AlAsO4 in C2221 by r2SCAN meta-GGA => computed band gap 4.87 eV